Computed values

According to r2SCAN+rVV10, tetrakis(dimethylamido)hafnium adsorbed on a full inhibitor layer of isopropanol (bound by iPrOH + OH* → C3H7O* + H2O; 5.0 per nm²) on a-HfO2 with a surface OH coverage of 6.7 per nm² (lateral cell area: 1.19 nm²) (remark: not checked against measurements; one patch of a glass that a learned potential made) has an adsorption energy for molecular (undissociated) adsorption, negative if favorable of -0.74 eV.
At the transition-state theory on HSE06-D3(BJ)//r2SCAN+rVV10 level, the reaction MoCl5 → MoCl4* + Cl* at a full inhibitor layer of butanethiol (bound by BuSH + OH* → C4H9S* + H2O; 5.7 per nm²) on wurtzite-type CoO(0001) surface with a bridging OH coverage of 5.7 nm⁻² (model of the native oxide of Co) (1.40 nm² slab cell, gas phase at 10 Pa) (remark: not checked against measurements; a higher saddle may lie on the way; a surface atom is drawn up, over an unknown barrier; from a constrained structure, not a true saddle; its electronic state is in doubt; other bonds change too; the inhibitors move aside, over an unknown barrier; the top is only an upper limit; the top may be a constrained point on the way into the layer; with estimated vibrations) shows a decadic logarithm of the reverse reaction rate constant, k in s⁻¹, at 400 °C of -4.6.
According to transition-state theory on r2SCAN+rVV10, the reaction HfCp(NMe2)3 → Hf(C5H5)(NMe2)2* + NMe2* (HfCp(NMe2)3 = (cyclopentadienyl)tris(dimethylamido)hafnium) at a full inhibitor layer of ethanethiol (bound by EtSH → C2H5S* + ½ H2; 6.1 per nm²) on clean W(110) (1.48 nm² slab cell, gas phase at 10 Pa) (remark: not checked against measurements; from a constrained structure, not a true saddle; with estimated vibrations) has a log10 of the rate constant from the adsorbed state in s⁻¹ at 250 °C of -44.2.
At the transition-state theory on rev-vdW-DF2//r2SCAN+rVV10 level, the reaction C2H3O2* + H2O → AcOH + OH* at a full inhibitor layer of acetic acid (bound by AcOH → C2H3O2* + ½ H2; 7.2 per nm²) on bare Pt(111) (1.67 nm² cell, gas at 10 Pa) (remark: r2SCAN+rVV10 missed its lab check on layers' densities and losses; a higher saddle may lie on the way; includes a rearrangement of the surface) shows a log10 of the site-normalised net rate (s⁻¹) at 150 °C, parallel reactions not considered of -2.6, a log10 of the site-normalised net rate (s⁻¹) at 250 °C, parallel reactions not considered of -1.8, a log10 of the site-normalised net rate (s⁻¹) at 350 °C, parallel reactions not considered of -1.4 and a log10 of the site-normalised net rate (s⁻¹) at 450 °C, parallel reactions not considered of -1.1.
At the transition-state theory on r2SCAN+rVV10 level, the reaction [C4H9S]* + Ru(EtCp)(NC4H4) → EtCp* + [C4H9S]Ru(NC4H4) (Ru(EtCp)(NC4H4) = (ethylcyclopentadienyl)(pyrrolyl)ruthenium) at a full inhibitor layer of butanethiol (bound by BuSH → C4H9S* + ½ H2; 6.1 per nm²), less one molecule per cell, on clean Cu(111) (1.48 nm² slab cell, gas phase at 10 Pa) (remark: not checked against measurements; an inhibitor lifts off the surface, over an unknown barrier; an unconfirmed saddle; includes a rearrangement of the surface; the top may be a constrained point on the way into the layer; with estimated vibrations) shows a log10 of the site-normalised net rate (s⁻¹) at 150 °C, parallel reactions not considered of -27.2, a log10 of the site-normalised net rate (s⁻¹) at 250 °C, parallel reactions not considered of -21.2 and a log10 of the site-normalised net rate (s⁻¹) at 350 °C, parallel reactions not considered of -17.1.
At the r2SCAN+rVV10 level, the reaction MoCl5 → MoCl4* + Cl* at a full inhibitor layer of aniline (bound by aniline → C6H6N* + ½ H2; 3.3 per nm²) on bare Ru(10-10) (0.92 nm² cell) (remark: not checked against measurements; r2SCAN+rVV10's magnetism here may be an artefact; the inhibitors move aside, over an unknown barrier) shows an adsorbed-product state energy with respect to the isolated reactants of -1.26 eV.
At the r2SCAN+rVV10 level, the reaction Ru(dmpd)* + H2 → RuH* + Hdmpd on amorphous Si3N4 with 4.3 NH2 and 4.3 NH per nm², carrying the product of N-H* + Ru(dmpd)2 → N-Ru(dmpd)* + Hdmpd (lateral cell area: 1.16 nm²) (remark: not checked against measurements; its edge-sharing tetrahedra may be unusually reactive; one patch of a glass that a learned potential made; the precursor's own reaction is doubtful; the slab has a lower form) shows an adsorbed-product state energy with respect to the isolated reactants of 0.24 eV, a ΔE, separated reactants → separated products of 2.49 eV and a desorption energy of the gaseous by-product of 2.25 eV.
At the transition-state theory on HSE06-D3(BJ)//r2SCAN+rVV10 level, the reaction O-[C3H9Si]* + SiH2I2 → O-SiH2I* + [C3H9Si]I at a full inhibitor layer of (dimethylamino)trimethylsilane (bound by SiMe3(NMe2) + H* → SiC3H9* + C2H7N; 2.8 per nm²) on a-SiO2 with a surface OH coverage of 4.1 per nm² (1.45 nm² slab cell, gas phase at 10 Pa) (remark: not checked against measurements; one patch of a glass that a learned potential made; the slab has a lower form; with estimated vibrations) shows a log10 of the site-normalised net rate (s⁻¹) at 250 °C, parallel reactions not considered of -18.6, a log10 of the site-normalised net rate (s⁻¹) at 400 °C, parallel reactions not considered of -14.7 and a log10 of the site-normalised net rate (s⁻¹) at 550 °C, parallel reactions not considered of -12.2.
At the optB88-vdW//r2SCAN+rVV10 level, the reaction RuCpEt(CO)2 → Ru(C5H5)Et(CO)* + CO* (RuCpEt(CO)2 = dicarbonyl(cyclopentadienyl)(ethyl)ruthenium) at a full inhibitor layer of butanethiol (bound by BuSH → C4H9S* + ½ H2; 5.6 per nm²), less one molecule per cell, on clean (100)-oriented TiN surface (lateral cell area: 1.78 nm²) (remark: not checked against measurements; a higher saddle may lie on the way; a spectator ligand has slipped on or left its metal; an unconfirmed saddle; the inhibitors move aside, over an unknown barrier; the reference layer relaxed to a lower form) shows an apparent activation energy relative to the separated reactants of 2.32 eV and a ΔE_TS, inhibited minus uninhibited surface, each at its best site of 2.82 eV.
At the rev-vdW-DF2//r2SCAN+rVV10 level, the reaction C6H5* + H2 → C6H6 + H* at a full inhibitor layer of C6H6 (bound by C6H6 → C6H5* + ½ H2; 2.6 per nm²) on clean Mo(110) (lateral cell area: 1.54 nm²) (remark: r2SCAN+rVV10 missed its lab check on layers' densities and losses; a lower path may exist) shows an activation barrier from the adsorbed state of 0.55 eV, an apparent activation energy relative to the separated reactants of 0.47 eV and a highest energy barrier from a minimum lying on the path itself of 0.92 eV.
At the r2SCAN+rVV10 level, the reaction N-H* + Ru(PhEt)(Et-chd) → N-Ru(PhEt)(Et-chd·H)* (Ru(PhEt)(Et-chd) = (1-ethyl-1,4-cyclohexadiene)(ethylbenzene)ruthenium) on a-Si2N2O (NH2: 1.7 nm⁻², OH: 3.4 nm⁻², NH: 3.4 nm⁻²) (lateral cell area: 1.18 nm²) (remark: this method missed its lab check on barriers; a lower path may exist; its edge-sharing tetrahedra may be unusually reactive; one patch of a glass that a learned potential made; the slab has a lower form) shows an activation barrier from the adsorbed state of 1.78 eV and an apparent activation energy relative to the separated reactants of 0.79 eV.
At the transition-state theory on r2SCAN+rVV10 level, the reaction O-[C3H9Si]* + MoO2Cl2 → O-MoO2Cl* + [C3H9Si]Cl at a full inhibitor layer of (dimethylamino)trimethylsilane (bound by SiMe3(NMe2) + H* → SiC3H9* + C2H7N; 3.0 per nm²) on hydroxylated monoclinic ZrO2(-111), with 4.5 bridging OH per nm² (1.33 nm² cell, gas at 10 Pa) (remark: not checked against measurements; from a constrained structure, not a true saddle; the top may be a constrained point on the way into the layer; with estimated vibrations) shows a log10 of the site-normalised net rate (s⁻¹) at 250 °C, parallel reactions not considered of -8.7, a log10 of the site-normalised net rate (s⁻¹) at 400 °C, parallel reactions not considered of -7.2 and a log10 of the site-normalised net rate (s⁻¹) at 550 °C, parallel reactions not considered of -6.3.
At the HSE06-D3(BJ)//r2SCAN+rVV10 level, the reaction O-H* + Ru(EtCp)2 → O-Ru(EtCp)* + EtCpH (Ru(EtCp)2 = bis(ethylcyclopentadienyl)ruthenium) at a full inhibitor layer of butanethiol (bound by BuSH + OH* → C4H9S* + H2O; 4.1 per nm²), less one molecule per cell, on a-MoO3 with 4.1 OH/nm² (Mo native oxide model) (lateral cell area: 1.46 nm²) (remark: not checked against measurements; one patch of a glass that a learned potential made; other bonds change too) shows a ΔE, separated reactants → separated products of 0.41 eV.
At the transition-state theory on HSE06-D3(BJ)//r2SCAN+rVV10 level, the reaction [C6H5O3P]H* + MoCl5 → [C6H5O3P]MoCl4* + HCl at a full inhibitor layer of phenylphosphonic acid (bound by PhPO3H2 + OH* → PC6H6O3* + H2O; 3.6 per nm²), less one molecule per cell, on a-Al2O3 with a surface OH coverage of 7.2 per nm² (1.11 nm² slab cell, gas phase at 10 Pa) (remark: not checked against measurements; an unconfirmed saddle; one patch of a glass that a learned potential made; the reference layer relaxed to a lower form; the slab has a lower form; with estimated vibrations) shows a log10 of the rate constant from the adsorbed state in s⁻¹ at 400 °C of -3.6.
According to HSE06-D3(BJ)//r2SCAN+rVV10, MoCl5 adsorbed on a full inhibitor layer of butanethiol (bound by BuSH + NH2* → C4H9S* + NH3; 3.4 per nm²) on Si(100)(2×1) saturated with one NH2/H pair per dimer (all NH2 on one side of the row) (lateral cell area: 1.18 nm²) (remark: not checked against measurements; its electronic state is in doubt) has an adsorption energy for molecular (undissociated) adsorption, negative if favorable of -0.63 eV.
At the transition-state theory on optB88-vdW//r2SCAN+rVV10 level, the reaction Ru(tmm)(CO)3 → Ru(tmm)(CO)2* + CO* (Ru(tmm)(CO)3 = tricarbonyl(trimethylenemethane)ruthenium) on bare W2N(001) isostructural with tetragonal β-Mo2N (1.46 nm² slab cell, gas phase at 10 Pa) (remark: r2SCAN+rVV10 missed its lab check on sticking probabilities; an unconfirmed saddle; its electronic state is in doubt; the adsorbed molecule has a nearly broken bond; the saddle may be that of another motion; the slab has a lower form; with estimated vibrations) shows a log10 of the rate constant from the adsorbed state in s⁻¹ at 250 °C of 6.1.
At the optB88-vdW//r2SCAN+rVV10 level, the reaction HfCpCl3 → C5H4Cl3Hf* + H* (by C-H scission, with the H going to the surface's N; HfCpCl3 = trichloro(cyclopentadienyl)hafnium) on bare c-TaN(100) (distorted) (lateral cell area: 1.54 nm²) (remark: not checked against measurements; a structure isn't fully relaxed; its electronic state is in doubt; the ideal slab's distortion is peculiar to this cell) shows a ΔE_rxn (separated reactants → adsorbed products, surface annealed) of -2.62 eV.
At the r2SCAN+rVV10 level, the reaction O-H* + MoO2Br2 → O-MoO2Br* + HBr on amorphous-like RuO2 layer on Ru(0001) with 3.8 surface OH per nm² (modelling Ru's native oxide) (lateral cell area: 1.57 nm²) (remark: not checked against measurements; one patch of a glass that a learned potential made; the product isn't quite the equation's) shows an adsorbed-product state energy with respect to the isolated reactants of -1.22 eV and a ΔE, separated reactants → separated products of -0.59 eV.